DFT results

Au$_{5}$Cu$_{9}$ in R-3m; r2SCAN meta-GGA; volume per atom 13.9 Å3/atom
RhNb$_{36}$Si$_{23}$(011) in Pmm2; r2SCAN meta-GGA; surface energy 2.23 J m-2
Nb$_{16}$Ba$_{3}$O$_{23}$(010) in Cmmm; r2SCAN meta-GGA; E$_{vac}$ − E$_{F}$ 2.45 eV
Al$_{2}$CS in I-42d; r²SCAN+rVV10; shear modulus of elasticity 74 GPa; modulus of elasticity 186 GPa
Ag$_{2}$SiO$_{3}$ in P2$_{1}$2$_{1}$2$_{1}$; r2SCAN meta-GGA; bulk elastic modulus 98 GPa
Ag2SnSeS2 in Cmc21; r²SCAN+rVV10; ρ$_{calc}$ 5.26 g/cm3; formation energy ΔE$_{cp}$ relative to the most competing phases 40 meV/atom; E$_{coh}$ 3.39 eV/atom
Er$_{2}$Ba$_{3}$O$_{5}$Cl$_{2}$ in I4/mmm; DFT (PBEsol); energy to promote an f electron to empty band states (Hubbard-I limit) 6.0 eV
Zn$_{3}$CdSe$_{4}$ in P-43m, neutral vacant Zn site (Va$_{Zn}$), zinc-rich environment; r2SCAN meta-GGA; formation enthalpy 3.74 eV
PtSmP in P-6m2; r2SCAN meta-GGA (remark: 4f levels left out); theoretical band gap 0.00 eV
GaY in Cmcm; r²SCAN+rVV10; shear modulus of elasticity 50 GPa; modulus of elasticity 123 GPa
Sc$_{2}$CSb in P6$_{3}$/mmc; r2SCAN meta-GGA; formation energy per atom -0.87 eV/atom
L12 Al$_{3}$Gd(211); r2SCAN meta-GGA; surface energy 1.12 J m-2
Ti3MoIr in Cmcm; DFT (PBEsol); volume per atom 15.1 Å3/atom
double perovskite ZnSr$_{2}$TeO$_{6}$ in I4/m; r2SCAN meta-GGA; ρ$_{calc}$ 6.14 g/cm3; formation energy ΔE$_{cp}$ relative to the most competing phases 6 meV/atom; E$_{coh}$ 4.67 eV/atom
FeHfSi in Pnma; r2SCAN meta-GGA; formation energy per atom -0.69 eV/atom
Ti2ZnGa3 in Cmmm; r2SCAN meta-GGA; ρ$_{calc}$ 6.75 g/cm3; formation energy ΔE$_{cp}$ relative to the most competing phases -4 meV/atom; E$_{coh}$ 3.68 eV/atom; density of states at the Fermi energy 0.42 per eV per atom